Calculated properties

Q: What does PBEsol give for Ga3GeNi4 (P4/mmm, #123)?
A: The density of states within about 0.2 eV of the Fermi level is 0.418 states/eV per atom, the shear modulus (Hill average) is 42.06 GPa, the Young's modulus (Hill average) is 116.5 GPa, the elastic constant C11 is 203.7 GPa, the elastic constant C12 is 151.0 GPa and the elastic constant C13 is 154.3 GPa.

Task: estimate the optB88-vdW result for inverse perovskite InNSc3 (-2.4% [110] uniaxial strain).
Answer: lowest optical phonon at the zone centre (negative if imaginary) 145.2 cm⁻¹